DFT results

When tetragonal VCoSn$_4$ in I422 is calculated with r2SCAN, the atomic volume is 19.8 Å³/atom.
We ran r2SCAN on tetragonal Co$_8$Ni$_8$Si$_{32}$B in P4/mmm (no spin) and found that its atomic volume is 12.5 Å³/atom.
When orthorhombic SrOsO$_3$ in Pnma is calculated with r2SCAN, the atomic volume is 12.3 Å³/atom.
When monoclinic LaMg$_{11}$Cd in C2/m is calculated with r2SCAN, the atomic volume is 23.8 Å³/atom.